Task: estimate the PBEsol on rescaled r²SCAN geometries result for P trapped at a vacancy of Au in AuAl2 [Fm-3m, no. 225] (P coordinated by 8 Al) (remark: not checked against measurements; the lowest interstitial has a host atom off its site, which may take a high barrier to reach; in the undisturbed crystal it would dissolve less, bind to vacancies more strongly and perhaps move faster).
Answer: binding energy of interstitial P to the vacancy (positive if they attract, without zero-point energy) 3.34 eV and binding energy of interstitial P to the vacancy (positive if they attract, with zero-point energy from r2SCAN) 3.34 eV

Task: estimate the PBEsol on rescaled r²SCAN geometries result for P trapped at a vacancy of Ru in Ru2Al3 [I4/mmm, no. 139] (P coordination: 4 Ru + 5 Al, one Al atom shifted from Al site to Ru site) (remark: not checked against measurements).
Answer: binding energy of interstitial P to the vacancy (positive if they attract, without zero-point energy) 4.29 eV and binding energy of interstitial P to the vacancy (positive if they attract, with zero-point energy from r2SCAN) 4.32 eV

Task: estimate the RPBE on rescaled r²SCAN geometries result for P trapped at a vacancy of Si in TiSi2 [Cmcm, no. 63] (energetically most favorable Si site, P adjacent to 2 Si and 6 Ti) (remark: not checked against measurements; the lowest interstitial has a host atom off its site, which may take a high barrier to reach; in the undisturbed crystal it would dissolve less, bind to vacancies more strongly and perhaps move faster).
Answer: binding energy of interstitial P to the vacancy (positive if they attract, without zero-point energy) 4.90 eV and binding energy of interstitial P to the vacancy (positive if they attract, with zero-point energy from r2SCAN) 4.90 eV

Task: estimate the PBEsol on rescaled r²SCAN geometries result for P trapped at a vacancy of Mo in MoN [Pnma] (P next to 3 N) (remark: not checked against measurements; the small cell strains the interstitial, raising its energy).
Answer: binding energy of interstitial P to the vacancy (positive if they attract, without zero-point energy) 2.42 eV and binding energy of interstitial P to the vacancy (positive if they attract, with zero-point energy from r2SCAN) 2.44 eV

Task: estimate the r2SCAN meta-GGA result for P trapped at a vacancy of N in TaN [P-6m2, no. 187] (P coordinated by 6 Ta and 8 N) (remark: not checked against measurements; the small cell strains the interstitial, raising its energy).
Answer: binding energy of interstitial P to the vacancy (positive if they attract, without zero-point energy) 9.11 eV and binding energy of interstitial P to the vacancy (positive if they attract, with zero-point energy) 9.10 eV

Task: estimate the RPBE on rescaled r²SCAN geometries result for P trapped at a vacancy of Al in NbAl3 [I4/mmm] (the lowest of the inequivalent Al sites, P next to 8 Al and 4 Nb) (remark: not checked against measurements; includes the vacancy's move to another kind of site).
Answer: binding energy of interstitial P to the vacancy (positive if they attract, without zero-point energy) 5.18 eV and binding energy of interstitial P to the vacancy (positive if they attract, with zero-point energy from r2SCAN) 5.21 eV